bilayer of a-Al2O3 on top of a-SiO2, O atom (bonded to 3 Al at 1.80 to 1.81 Å; 2.7 Å from the defect's centre; 0.5 Å into the amorphous Al2O3 from the interface) at interstitial H (charge -1; 1.4 Å into the amorphous SiO2 from the interface) in a stack / r²SCAN ΔSCF on HSE06 geometries (remark: atoms' shifts narrowly missed their lab check; one small model of the interface) / change in the same atom's O 1s binding energy on introducing the defect -1.01 eV
single Ag atom adsorbed on the Ni(111) surface at a biaxial tensile strain of 1.5% / r²SCAN+rVV10 (remark: this method missed its lab check on metal adatoms) / adsorption energy relative to the free atom (negative = bound) -2.824 eV
the reaction HCOOH* → HCO* + OH* on Ir(211) precovered with 1.6 (EtCp) per nm², 1.82 nm² cell / harmonic transition-state theory on r²SCAN+rVV10//rev-vdW-DF2 (remark: the same calculation in rev-vdW-DF2 missed its lab check on clean surfaces' barriers; any barrier to entering the layer is left out) / log10 of the reactive sticking coefficient at 300 °C, neglecting site blocking by the layer 0.0
interstitial Mg in amorphous Ru37Ta37N26, initial guess: largest voids, structure relaxed, mean across sites / RPBE on r²SCAN geometries (remark: not checked against measurements; a learned potential made the glass) / solution energy with respect to elemental bulk Mg 0.63 eV
monoclinic HfO2:(N,H) (P21/c, N on 3.12% and H on 3.12% of anion sites), unstrained Hf32O60N2H2 supercell / r²SCAN+rVV10 / density (ρ) 10.132 g/cm^3 / effective phonon frequency of the polar modes 360 cm-1
breakdown of Ru(CO)4 already adsorbed on Al/Ru-terminated RuAl(110) into Ru(CO)3* and CO* / harmonic transition-state theory on optB88-vdW//rev-vdW-DF2 (remark: the same calculation in rev-vdW-DF2 missed its lab check on barriers; a bond is so stretched that an adsorbate may be little more than its pieces; a ligand is bound by another atom than usual; the barrier may be far too high, as the path may not begin at the reactant's lowest pose; it probably has a faster way to split; the saddle is mainly another motion than the bond's breaking; further bonds break past the saddle) / log10 of the forward rate constant in s⁻¹ at 200 °C 9.1 / log10 of the forward rate constant in s⁻¹ at 300 °C 10.1 / log10 of the forward rate constant in s⁻¹ at 400 °C 10.8
gas-phase reaction Si(CH3)3(N(CH3)2) + PH3 → CH3N(CH3)Si(CH3)2PH2 + CH4 / transition-state theory with Eckart tunneling on r²SCAN-D4//ωB97X-D3(BJ) (remark: the same calculation in ωB97M-V missed its lab check on rates) / base-10 logarithm of the limiting high-pressure rate constant k_∞ in cm³ molecule⁻¹ s⁻¹ at 100 °C -48.6 / base-10 logarithm of the limiting high-pressure rate constant k_∞ in cm³ molecule⁻¹ s⁻¹ at 200 °C -41.4 / base-10 logarithm of the limiting high-pressure rate constant k_∞ in cm³ molecule⁻¹ s⁻¹ at 300 °C -36.7 / base-10 logarithm of the limiting high-pressure rate constant k_∞ in cm³ molecule⁻¹ s⁻¹ at 400 °C -33.3
a-In2O3, reaction In-O + HCl → In-Cl + H-O of one molecule with one In-O bond, one 2.33 Å bond, chosen for its low-lying saddle point, between the attacked In (bonded to 6 O) and the leaving O (bonded to 4 In, at 105°, 120° and 134° to the bond) / PBE0-D3(BJ) on r²SCAN+rVV10 geometries (remark: a learned potential made the glass) / calculated E_LUMO − E_HOMO at Γ for the starting cell without the molecule 2.91 eV
the gas-phase ion-pair formation e⁻ + Hf(NHtBu)(OMe)3 → Hf(NHtBu)(OMe)2⁺ (rearranged) + OCH3⁻ + e⁻ / r²SCAN-D4//ωB97X-D3(BJ) (remark: not checked against measurements) / E_th (thermochemical, 0 K) 9.04 eV
bare TiO2 anatase (101) surface, F atom (bonded to Cl, and to Ti of the surface; one of 2 alike) of intact adsorbed ClF3, adsorbed at an areal density of 0.86/nm² / PBEsol ΔSCF on r²SCAN+rVV10 geometries (remark: not checked against measurements; at best metastable, as a reacted form is lower; less sure, as electrons probably drifted into a level that the hole pulls down) / gas-phase-referenced F 1s CLS (ClF3, F bonded to Cl, F–Cl 1.71 Å) -1.96 eV
a-Na2Si2O5, reaction Na-O + HF → Na-F + H-O of one molecule with one Na-O bond, at one 2.39 Å bond picked as typical, with the attacked Na bonded to 4 O, and the leaving O to 1 Si and 5 Na at angles of 80°, 81°, 105°, 117° and 155° to the bond / PBE0-D3(BJ) on r²SCAN+rVV10 geometries (remark: the same calculation in r2SCAN+rVV10 missed its lab check on reaction energies; a learned potential made the glass; other bonds change too; the search is unsure in glasses with a metal; the molecule falls apart with no barrier) / energy of reaction from the separated gas molecule and glass, negative when energetically favored -0.89 eV
oxidative addition reaction PtCl2(CO) + PH3 → PtH(PH2)Cl2(CO) in the gas phase / ωB97X-D3(BJ) / entropy of the singlet transition state relative to the separated reactants at 298 K and 1 bar -151.0 J/(mol K) / zero-point energy of the singlet transition state relative to the separated reactants 3.9 kJ mol⁻¹
cubic Mo (No. 229), randomly placed Cr atoms on Mo sites, 6.0 per 100 host sites, ferromagnetic initial configuration / LDA on PBEsol geometries / mean absolute value of the on-site magnetic moments m_i 0.00 Bohr magnetons / highest absolute value of the atom-resolved magnetic moments m_i 0.00 Bohr magnetons
gaseous IrCl3, 10 Pa in N2 carrier gas at 100 Pa / unimolecular rate theory on ωB97M(2)//PBE0-D3(BJ) (remark: the same calculation in ωB97M-V missed its lab check on main-group rates; the vapour is mostly oligomers, which may decompose faster; faster routes may be missing; spin-orbit coupling is treated only roughly) / common logarithm of the upper bound to the total single-step unimolecular thermal decomposition rate by the monomer route in s⁻¹ at 100 °C -31.3 / common logarithm of the upper bound to the total single-step unimolecular thermal decomposition rate by the monomer route in s⁻¹ at 200 °C -20.6 / common logarithm of the upper bound to the total single-step unimolecular thermal decomposition rate by the monomer route in s⁻¹ at 300 °C -13.8 / common logarithm of the upper bound to the total single-step unimolecular thermal decomposition rate by the monomer route in s⁻¹ at 400 °C -9.1 / temperature at which an upper bound on the total one-step unimolecular decomposition rate by way of monomers reaches 0.01 s⁻¹ 665 °C
otherwise clean AlAs(110) surface, reaction AsH2* → AsH* + H* (decomposition of an adsorbed fragment; the group's H moves to a surface As atom that is three or more bonds from its site) at two bonded surface atoms (Al-AsH2 and As-H), surface cell area 1.36 nm² / transition-state theory on rev-vdW-DF2//r²SCAN+rVV10 (remark: r2SCAN+rVV10 missed its lab check on barriers; a lower path may exist) / log10 of the rate constant in s⁻¹ at 400 °C 2.7 / log10 of the rate constant in s⁻¹ at 550 °C 4.5 / log10 of the rate constant in s⁻¹ at 700 °C 5.7
gas-phase dissociative electron attachment e⁻ + As(NMe2)3 → As(NMe2)2⁻ + NMe2 / CCSD(T)//ωB97X-D3(BJ) (remark: not checked against measurements) / E_th (thermochemical, 0 K) 1.64 eV
amorphous InZnO_x (In/Zn = 1/1), H on metal at an O vacancy holding one H (charge +1) / DFT (r2SCAN) (remark: such values missed their lab check, which had only other elements; a learned potential made the glass; some sites aren't minima in HSE06; some sites include a lasting rearrangement of the glass) / arithmetic mean of the ²H C_Q magnitudes at 21 sites 0.047 MHz / unsigned quadrupolar coupling C_Q of the ²H nucleus, lowest value among 21 sites 0.025 MHz / max abs(C_Q) for ²H over 21 sites 0.071 MHz / ²H NQCC (C_Q) magnitude scatter (1σ, N = 21 sites) 0.012 MHz / average absolute quadrupolar coupling constant C_Q of H-2, 5 sites bonded to 2 In 0.051 MHz / average absolute quadrupolar coupling constant C_Q of H-2, 3 sites bonded to 2 In and 1 Zn 0.040 MHz
cubic RuSi (No. 221), under uniaxial tension along [221], all other stress components relaxed / DFT (r2SCAN) (remark: past the first instability in r2SCAN) / volumetric strain at a tensile strain of 22.5% 9.7 % / volumetric strain at a tensile strain of 25% 10.8 % / volumetric strain at a tensile strain of 27.5% 11.8 % / volumetric strain at a tensile strain of 30% 12.7 %
Al diffusion in bulk hcp Ru / DFT-PBEsol (remark: the same calculation in r2SCAN missed its lab check) / ΔE_sub of Al relative to the most stable Al state there 0.00 eV / excess energy of the Al_Ru–V_Ru defect complex over the most favorable Al state there 2.81 eV
adatom-reconstructed clean Ge(111)-2×2, reaction SiH2Br2(g) → SiH2Br* + Br* (dissociative adsorption; SiH2Br goes to the Ge rest atom and Br to the Ge adatom) at an adatom and the nearest rest atom (bare Ge and bare Ge), surface cell area 1.66 nm² / r²SCAN+rVV10 (remark: this method missed its lab check on barriers) / activation energy from the adsorbed state 0.26 eV / E_TS − E(separated reactants) -0.18 eV / reverse reaction barrier 1.13 eV / max(E_j − E_i) over all states i and later states j of the reaction path 0.26 eV
ordered Hf0.5Zr0.5O2 (No. 7), interstitial O, M_tot = 1 μ_B at q = -1, M_tot = 0 μ_B at q = -2 / DFT (r2SCAN) (remark: one charge is never the lowest (negative U); this method missed its lab check) / transition level ε(−1/−2) measured from the VBM 1.07 eV / transition level ε(−1/−2) measured down from the CBM 3.40 eV
1T-PtSe2-monolayer-supported Sb5 cluster, unreacted with the surface / DFT-PBEsol (remark: the same calculation in r2SCAN+rVV10 missed its lab check; the flat form isn't level) / flat-lying to heaped or upright conversion energy -0.90 eV
hydroxylated monoclinic ZrO2(-111), with 4.5 bridging OH per nm², surface Zr atom (bonded to 6 O, and to O of the adsorbate; 1.5 Å below the adsorbate-free surface's top heavy atom; one of 2 alike) beside reacted 2,2,6,6-tetramethyl-3,5-heptanedione (enol) (split into C11H19O2 (on Zr) and H (on O)), coverage 0.56 per nm² / r²SCAN+rVV10 (remark: other products may be lower) / shortest Zr–O bond length 2.06 Å / distance from Zr to its farthest bonded O neighbor 2.35 Å / Zr–O(ads) bond length 2.35 Å
α-quartz SiO2(0001) with 9.7 geminal silanols per nm², etch step (*O)2SiF2 + HF(g) + MeOH(g) → (*O)SiF3 + *OH + CH3OH(g) (HF breaking the Si-O back bond, with MeOH as the proton's relay), 1.44 nm² cell / RPBE//r²SCAN+rVV10 (remark: not checked against measurements; a better way to the gas may need less) / E_des of the gaseous product -0.08 eV
NiAl(110)/w-ZnO(0001)/NiAl(110) heterostructure under short-circuit boundary conditions, single-domain film of 8 cation layers, abrupt interfaces, CsCl-type NiAl coherently strained to the film / LDA on r²SCAN+rVV10 geometries (remark: the same calculation in r2SCAN+rVV10 missed its lab check; carriers spilled into the film in r2SCAN+rVV10, so barriers and fields reflect a pinned band edge, not the interface; includes any change in the interface's bonding) / switching-induced shift of the electron injection barrier (P away from minus toward the electrode) -0.89 eV
Al on the Si site at the coincidence interface between tetragonal MoSi2(110) and Ta-terminated TaN(0001) in the WC structure, areal solute density 1/0.71 nm⁻², commensurate 4:9 surface cells, θ = 0.1°, ε(TaN) = 2.8%, 2.5% / RPBE (remark: not checked against measurements; an idealized interface, with no sites tried inside the TaN) / solute segregation energy to the energetically preferred site from a substitutional site in bulk MoSi2 (negative if bound) -0.24 eV
monoclinic HfO2 (No. 14), Si–Li defect pair (Si_Hf–Li_i), net charge -1 e / DFT (r2SCAN) / average net Bader charge of 3 oxygen atoms at a distance of 2.2 Å from the defect centre -1.34 e / Bader charge of one O atom 2.3 Å from the defect center -1.47 e / Bader charge on a single O atom at 2.4 Å from the defect centre, the lower of 2 distinct values there -1.45 e / net Bader charge of one oxygen atom located 2.4 Å from the center of the defect, for the higher-valued of 2 kinds of site there -1.31 e / Bader charge of one O atom 2.6 Å from the defect center -1.47 e / Bader charge of one O atom 3.1 Å from the defect center -1.33 e
AlN in the flat-layer P6_3/mmc-type hexagonal structure (planarity imposed), with Zn on 16.7% and Hf on 16.7% of cation sites, in-plane lattice fixed to that of wurtzite (0001) at +2% biaxial strain, one Al32Zn8Hf8N48 special quasirandom structure / r²SCAN+rVV10 / mean atomic charge of Al from Bader analysis 2.52 e / mean atomic charge of Zn from Bader analysis 1.12 e / mean atomic charge of Hf from Bader analysis 2.33 e / mean atomic charge of N from Bader analysis -2.25 e
an O vacancy near the interface of amorphous La2O3 on amorphous HfO2, 2.3 Å into the amorphous La2O3 from interface 1, at a site bonded to 4 La / DFT (r2SCAN) (remark: one site in one model; the glass itself may hold the carrier; a lower electronic state wasn't relaxed; the same calculation in HSE06 missed its lab check) / defect level (0/-1) above E_V of a-La2O3 3.37 eV
β-Si3N4(0001) with 6.0 NH2 and 6.0 NH per nm², etch step (*N)2(*NH)SiF + HF(g) → (*N)2SiF2···*NH2 (HF adding across the Si-N back bond (to *NH); biaxially strained by -4%), 1.38 nm² cell / transition-state theory on HSE06-D3(BJ)//r²SCAN+rVV10 (remark: r2SCAN+rVV10 missed its lab check on barriers; a lower path may exist) / decadic logarithm of the barrier-crossing rate constant in s⁻¹ from the adsorbed state at 25 °C -19.4 / decadic logarithm of the barrier-crossing rate constant in s⁻¹ from the adsorbed state at 250 °C -5.7 / decadic logarithm of the barrier-crossing rate constant in s⁻¹ from the adsorbed state at 600 °C 1.6
(01-12) surface of α-AlF3 at its pentacoordinate site, ligand transfer F* + AlCl(CH3)2 → Cl* + AlF(CH3)2, which hands Cl to a top Al atom (originally bonded to 5 F; already with 1 Cl in place of as many F), surface unit cell of 1.92 nm² / HSE06-D3(BJ)//r²SCAN+rVV10 (remark: r2SCAN+rVV10 missed its lab check on barriers; a lower path may exist; other bonds change too; the products lie above the transition state; the saddle covers only part of the step; the saddle may be that of another motion) / E_a from the initial state of the path 0.14 eV / E_TS − E_separated reactants -1.24 eV
third stable intermediate on the aqueous hydrolysis pathway for Ge-O bond breaking in Ge(OH)3-OGe(OH)3 as a cluster model of GeO2, 6 further explicit waters, in pure water, associative path; at this point: adduct / B3LYP-D4/C-PCM / distance between the central Ge and the leaving O 2.345 Å